At the r2SCAN level, tetragonal Ca-Mg-Ga compound Ca$_2$MgGa$_7$ (space group P$\bar{4}$m2, No. 115) shows an average volume per atom of 20.2 Å³/atom.
According to r2SCAN, trigonal V-Mo compound VMo$_2$ (space group P$\bar{3}$m1, No. 164) has a D(E) averaged from about 0.4 eV below to about 0.4 eV above E$_F$ of 0.594 states/eV per atom.
According to PBEsol, monoclinic N4 O1 S1 Si4 (space group Cm, No. 8) has an average volume per atom of 12.5 Å³/atom.
At the PET-OMAD-S (machine-learned potential) level, trigonal As1 Cs2 P1 Zn2 (space group P$\bar{3}$m1, No. 164) (2 + 2 superlattice) shows an average volume per atom of 28.6 Å³/atom.
According to PET-OMat-S (machine-learned potential), Nb2RuPt3 (space group R-3m) has a bulk modulus B$_0$ of 232 GPa.
According to PBEsol, monoclinic tantalum titanium silicide TaTiSi$_2$ (space group P2$_1$/m, No. 11) (4 + 4 superlattice) has an enthalpy of formation of -0.67 eV atom⁻¹.
At the HSEsol level, a 2D sheet of Ge2 Se1 Te1 (two layers, parallel, Se over a deeper Ge) shows a calculated electronic band gap of 0.00 eV.
At the rSCAN level, Hf4Ir3Rh3 (space group Cmmm) (1 + 1 superlattice) shows a calculated electronic band gap of 0.00 eV.